With PBE0, we obtain for Ta₂HfCaO₈ (P2) a formation enthalpy of -3.24 eV atom⁻¹.
Calculations on HfYGe (P4/nmm) with r2SCAN yield a formation enthalpy of -0.75 eV atom⁻¹.